First-principles data

| Compound | Functional | Remark | Valence-band edge of the film above that of the substrate [eV] | Conduction-band edge of the film above that of the substrate [eV] |
|---|---|---|---|---|
| film of Ag2SO4 (111) on YNbO4 (010) | r2SCAN+rVV10 with HSE06 band edges | - | 1.69 | -0.332 |
| film of MgGeAs2 (100) on Sr3Sn2O7 (100) | r2SCAN+rVV10 with HSE06 band edges | - | 3.02 | 0.398 |
| P63/mmc YSF(0001) on I4/mmm KAgO(110) | r2SCAN+rVV10 with HSE06 band edges | - | 1.20 | 1.77 |
| film of rhombohedral CuAlO2 (01-12) on PbS (100) | r2SCAN+rVV10 with HSE06 band edges | - | -0.817 | 2.24 |
| film of SrZn2As2 (0001) on MgI2 (0001), coincidence cell 2 | r2SCAN+rVV10 with HSE06 band edges | - | 2.37 | -0.681 |
| film of BAs (110) on MgPdF6 (01-12) | r2SCAN+rVV10 with HSE06 band edges | - | 2.57 | 0.0865 |
| film of Sm2O2S (01-11) on TiO2 (100) [P4_2/mnm] | r2SCAN+rVV10 with HSE06 band edges | 4f levels left out | 1.53 | 2.08 |
| film of hexagonal GaN (11-20) on Ba3V2O8 (0001) | r2SCAN+rVV10 with HSE06 band edges | - | 2.14 | -0.00529 |
| film of Cu2ZnSiTe4 (001) on AlInAs2 (100) [zincblende (110)], coincidence cell 3 | r2SCAN+rVV10 with HSE06 band edges | - | 0.722 | 0.202 |
| film of LiO (10-12) on HfPdSn (110) | r2SCAN+rVV10 with HSE06 band edges | - | -1.63 | 2.15 |
| film of HoN (100) on cubic SrZrO3 (110) | r2SCAN+rVV10 with HSE06 band edges | 4f levels left out | 2.19 | -1.83 |
| F-43m Li2AgSb(100) on Fm-3m PbSe(100) | r2SCAN+rVV10 with HSE06 band edges | - | 1.43 | 1.79 |
| film of Mg3Sb2 (01-11) on TlInSe2 (100), coincidence cell 2 | r2SCAN+rVV10 with HSE06 band edges | - | 0.767 | 0.336 |
| I-42d AgAlSe2(101) on F-43m InP(110) | r2SCAN+rVV10 with HSE06 band edges | - | -0.658 | 0.273 |
| film of AgCoO2 (10-10) on Mg2NF (001) | r2SCAN+rVV10 with HSE06 band edges | - | -0.985 | -1.86 |
| Fm-3m PbS(110) on F-43m CdTe(110), fit 2 | r2SCAN+rVV10 with HSE06 band edges | - | 0.507 | -0.341 |